Calculated properties

At the HISS level, a Ga dangling bond (backed by three N) with added SH near the interface of Al2SiO5 on GaN(0001) (0.8 Å into the GaN from interface 1, the Ga face, (0001), of GaN against Al2SiO5) (remark: one site in one model; the site was built around H, so may be tight; a lower structure may be missing; a nearby site is lower; a lower state of another sort isn't counted; its depth differs with its charge; not checked against measurements) shows an E_bind (>0 = bound) relative to free SH•, charge +1 before and after of -1.08 eV.